{"compound": "Ca2AsF", "space_group": "Pmmn", "method": "PBEsol", "remark": "without LO-TO splitting", "ω_max(Γ) [cm^-1]": 321}